[SevenNet-0 (machine-learned potential)] AuAgICl [Cm]: lowest optical phonon at the zone centre (negative if imaginary) = 25.56 cm⁻¹
[MACE-MPA-0 (machine-learned potential)] CuKCs2F6 [Fm-3m]: lowest optical phonon at the zone centre (negative if imaginary) = 56.32 cm⁻¹
[r²SCAN+D3(BJ)] beryllium selenide (BeSe) [P4/nmm]: lowest optical phonon at the zone centre (negative if imaginary) = 138.0 cm⁻¹, mean lattice thermal conductivity at 300 K = 33.41 W/(m K), lattice thermal conductivity across the c axis at 300 K = 48.74 W/(m K), lattice thermal conductivity along the c axis at 300 K = 2.750 W/(m K), mean lattice thermal conductivity at 300 K with a single isotope of each element = 37.06 W/(m K)
[r²SCAN+rVV10] PbBi2S4 [R-3m], on the lattice of CaBi2S4: lowest optical phonon at the zone centre (negative if imaginary) = 33.68 cm⁻¹
[PET-OMAD-S (machine-learned potential)] RuNb2 [P-3m1]: lowest optical phonon at the zone centre (negative if imaginary) = 155.2 cm⁻¹
[vdW-DF2] tin(II) oxide (SnO) [P63mc]: lowest optical phonon at the zone centre (negative if imaginary) = 19.70 cm⁻¹
[PBEsol] Mo8NbW [P-1]: lowest optical phonon at the zone centre (negative if imaginary) = 144.7 cm⁻¹
[r2SCAN] MgIn2SeS2Te [P1]: lowest optical phonon at the zone centre (negative if imaginary) = 64.63 cm⁻¹, mean electronic relative permittivity = 5.761, long-wavelength refractive index (mean over directions) = 2.400
[vdW-DF2] AlCo2Si [Fm-3m], ε_biax = +1.6% in the (110) plane: lowest optical phonon at the zone centre (negative if imaginary) = 188.7 cm⁻¹
[SevenNet-0 (machine-learned potential)] Zr2N2Te [P63/mmc]: lowest optical phonon at the zone centre (negative if imaginary) = 56.48 cm⁻¹
[BEEF-vdW] PtTi2 [I4/mmm]: lowest optical phonon at the zone centre (negative if imaginary) = 141.3 cm⁻¹
[r2SCAN] PbSr3S4 [Pmmm], constrained to the Sr3PbSe4 lattice: lowest optical phonon at the zone centre (negative if imaginary) = -88.79 cm⁻¹, mean electronic relative permittivity = 5.410, long-wavelength refractive index (mean over directions) = 2.326
[PBEsol] Al2In3AsSb4 [R3m], under 2 GPa: lowest optical phonon at the zone centre (negative if imaginary) = 24.72 cm⁻¹
[HSE12] VFeSb [P63/mmc] (remark: doubtful): lowest optical phonon at the zone centre (negative if imaginary) = -531.5 cm⁻¹
[HSEsol] NiFe2Mn [P4/mmm], under 2.5 GPa: lowest optical phonon at the zone centre (negative if imaginary) = 180.0 cm⁻¹
[MACE-MPA-0 (machine-learned potential)] HgSbOSe [C2] (remark: doubtful): lowest optical phonon at the zone centre (negative if imaginary) = 17.93 cm⁻¹
[SevenNet-0 (machine-learned potential)] Ba3P2Se8 [R-3m]: lowest optical phonon at the zone centre (negative if imaginary) = -42.50 cm⁻¹
[SevenNet-0 (machine-learned potential)] MgZr4SiC2 [P-6m2]: lowest optical phonon at the zone centre (negative if imaginary) = 55.71 cm⁻¹
[PET-MAD-S 1.6+D3(BJ) (machine-learned potential)] Pb2ZnMgBr8 [C2/m], -4.5% strain along [010], no Poisson relaxation: lowest optical phonon at the zone centre (negative if imaginary) = 29.76 cm⁻¹
[PET-OMat-S (machine-learned potential)] Rb4Li2BiSb [Amm2], -3% uniaxial strain along [001]: lowest optical phonon at the zone centre (negative if imaginary) = 39.41 cm⁻¹
[r2SCAN] FeCo3Mn4 [Im-3m] (remark: doubtful): lowest optical phonon at the zone centre (negative if imaginary) = 164.0 cm⁻¹
[MACE-MPA-0 (machine-learned potential)] ZrW2HfSi4 [Pm]: lowest optical phonon at the zone centre (negative if imaginary) = 72.02 cm⁻¹
[HSE06] SnAl4Pt [P4/mmm]: lowest optical phonon at the zone centre (negative if imaginary) = 80.59 cm⁻¹
[PBEsol] Fe2YGeSi [I4mm], ε_biax = +1.5% in the (001) plane: lowest optical phonon at the zone centre (negative if imaginary) = 143.6 cm⁻¹